Calculated properties

According to r²SCAN on r²SCAN+rVV10 geometries, HfS₂ (P-3m1) with 2.08% of the Hf sites occupied by V (3.1×10²⁰ cm⁻³) (bulk layered material, ordered neutral dopants, lattice constants fixed at pristine r2SCAN+rVV10 values, SOC neglected) (remark: not checked against measurements) has a V contribution to the conduction band minimum of 2.3 % and an Ec(minority spin) − Ec(majority spin) of -0.001 eV.